Calculated properties

[LDA] RbPBr6 (C2/m), on the lattice of RbPCl6: DOS within ~0.2 eV of E_F = 0.153 states/eV per atom
[rev-vdW-DF2] Sc2CSb (P6_3/mmc, No. 194): DOS within ~0.2 eV of E_F = 0.293 states/eV per atom
[PBEsol] CaIn3 (Pm-3m, No. 221): DOS within ~0.2 eV of E_F = 0.439 states/eV per atom, ⟨v_F⟩ = 9.627 10⁵ m/s, G_H = 25.01 GPa, Hill Young's modulus E_H = 62.93 GPa, elastic constant C11 = 70.73 GPa, elastic constant C12 = 29.66 GPa
[PBEsol+U] RbKCaO2 (I4mm, No. 107): DOS within ~0.2 eV of E_F = 0.985 states/eV per atom
[LDA] MgMoAu2 (P4/mmm, No. 123) (remark: doubtful): DOS within ~0.2 eV of E_F = 0.489 states/eV per atom
[rev-vdW-DF2] Mo3Co3Al2 (R32, No. 155): DOS within ~0.2 eV of E_F = 0.895 states/eV per atom
[LDA] LiZn2GaAl (I-4m2): DOS within ~0.2 eV of E_F = 0.389 states/eV per atom
[HSE06+D3(BJ)] Hf2TiSe3Te3 (P3m1), +1.5% uniaxial strain along [11-20]: DOS within ~0.2 eV of E_F = 0.171 states/eV per atom, ΔE vs. the undeformed cell = 1.601 meV/atom, σ (uniaxial, tension positive) = 1.375 GPa
[LDA] Ti2AlN (R-3m, No. 166): DOS within ~0.2 eV of E_F = 0.444 states/eV per atom, ⟨v_F⟩ = 3.265 10⁵ m/s, unscreened plasma energy averaged over polarisation directions = 3.559 eV, Drude ħω_p (ab-plane component) = 3.483 eV, intraband plasma frequency ω_p (E ∥ c) = 3.705 eV, bulk resistivity × MFP, directional mean = 15.73 10⁻¹⁶ Ω m²
[r2SCAN] LuZnGa2 (P4/mmm): DOS within ~0.2 eV of E_F = 0.245 states/eV per atom, ⟨v_F⟩ = 9.956 10⁵ m/s, unscreened plasma energy averaged over polarisation directions = 6.184 eV, Drude ħω_p (ab-plane component) = 6.085 eV, intraband plasma frequency ω_p (E ∥ c) = 6.378 eV, bulk resistivity × MFP, directional mean = 13.58 10⁻¹⁶ Ω m²
[r2SCAN] W2Nb (Cmmm): DOS within ~0.2 eV of E_F = 0.418 states/eV per atom
[BEEF-vdW] CaSi2Al2 (P4/nmm): DOS within ~0.2 eV of E_F = 0.366 states/eV per atom
[WC] SrRuIrS6 (P312): DOS within ~0.2 eV of E_F = 0.538 states/eV per atom
[BEEF-vdW] Hg2Cu3 (C2/m, No. 12): DOS within ~0.2 eV of E_F = 0.309 states/eV per atom
[HSE12] TaMoRuPt (Pmmm, No. 47): DOS within ~0.2 eV of E_F = 0.465 states/eV per atom, ⟨v_F⟩ = 8.390 10⁵ m/s
[SCAN+rVV10] LaPdZnGe2 (I-4m2, No. 119): DOS within ~0.2 eV of E_F = 0.239 states/eV per atom
[MS1] CaLuNi2As2 (P-3m1, No. 164): DOS within ~0.2 eV of E_F = 0.419 states/eV per atom
[LDA] W2CoB2 (Immm): DOS within ~0.2 eV of E_F = 0.467 states/eV per atom
[HSE06] rutile IrO2, -1% strain applied along the [110] axis: DOS within ~0.2 eV of E_F = 0.381 states/eV per atom
[rSCAN] Ta2WSi6 (C222, No. 21): DOS within ~0.2 eV of E_F = 0.255 states/eV per atom
[MGGAC] SnHg3Se2Te2 (Fmm2, No. 42): DOS within ~0.2 eV of E_F = 0.252 states/eV per atom
[PBEsol] Li2PdSb (F-43m, No. 216): DOS within ~0.2 eV of E_F = 0.308 states/eV per atom, ⟨v_F⟩ = 8.162 10⁵ m/s, unscreened plasma energy averaged over polarisation directions = 6.013 eV, bulk resistivity × MFP, directional mean = 11.56 10⁻¹⁶ Ω m²
[OFR2] LuZrZn6 (P-6m2): DOS within ~0.2 eV of E_F = 0.408 states/eV per atom
[HSE06] Ga4NP2Sb (Pmm2, No. 25): DOS within ~0.2 eV of E_F = 0.050 states/eV per atom, G_H = 50.89 GPa, Hill Young's modulus E_H = 128.2 GPa, ν_VRH = 0.260, Vickers hardness H_V from an empirical formula = 7.684 GPa, polycrystalline longitudinal elastic wave velocity v_l = 5.569 km/s